{"compound": "TiN(111), with a full layer of NH in the places of the next N", "system": "N atom (in C6H18N3Ti; bonded to 2 H and Ti) of the adsorbed product of the step N-Ti(NEtMe)3* + NH3 → N-Ti(NH2)(NEtMe)2* + HNEtMe (earlier: Ti(NEtMe)4 binds at N-H and loses NEtMe as HNEtMe), coverage 1.08 per nm²", "method": "r2SCAN ΔSCF on r2SCAN+rVV10 geometries", "remark": "not checked against measurements; an idealized termination; the product may have lower forms", "N 1s binding-energy shift excluding final-state relaxation, with the pre-adsorption surface work function added (reference: N bonded to 3 H in gas-phase NH3) [eV]": -1.64}